BaCaCdP2 (space group Cmc2_1) by DFT-r2SCAN => E_f -1.12 eV/atom
Hf4IrRh3As4 (space group P-43m) by DFT-HSE06 (remark: doubtful: it includes the strain energy of another functional's geometry) => E_f -1.22 eV/atom
Ga6C3N2 (space group R-3m) by MACE-MPA-0 (machine-learned potential) => E_f 0.18 eV/atom
CoNi2Ge4 (space group C2/m) by optPBE-vdW (remark: doubtful: it includes the strain energy of another functional's geometry) => E_f -0.13 eV/atom
CdZn3SnO6 (space group R3m) by BEEF-vdW => E_f -1.35 eV/atom
La2Cu3AlSn4 (space group P-4m2) by DFT-PBEsol => E_f -0.48 eV/atom
Cr4MoN3 (space group P6_3/mmc) by DFT-r2SCAN => E_f -0.45 eV/atom
Sc2PdAuGa4 (space group Amm2) by MACE-MPA-0 (machine-learned potential) => E_f -0.68 eV/atom
ordered LaLiSi0.25Ge0.75 (space group C2) by DFT-r2SCAN => E_f -0.51 eV/atom
CuAlOSe (space group P4/nmm) by DFT-HSE06 (remark: doubtful: it includes the strain energy of another functional's geometry) => E_f -1.21 eV/atom
Ti3MoIn2 (space group Cmmm) by SevenNet-l3i5 (machine-learned potential) (remark: doubtful: it relaxed to a cell whose proportions differ from the given one's by over 8%) => E_f -0.16 eV/atom
MgCd2Zn3S6 (space group P3m1), P3m1 order with 21% unlike pairs by DFT-PBEsol => E_f -0.82 eV/atom
PbHgS2 (space group C2/m) by DFT-r2SCAN (remark: doubtful) => E_f -0.35 eV/atom
IrAlCoCu (space group P3m1) by DFT-PBEsol => E_f -0.07 eV/atom
NbWCr2 (space group Fm-3m) by optB86b-vdW => E_f 0.02 eV/atom
FeCo3Cd4 (space group P4/mmm) by SevenNet-l3i5 (machine-learned potential) (remark: doubtful: it relaxed to a cell whose proportions differ from the given one's by over 8%) => E_f 0.37 eV/atom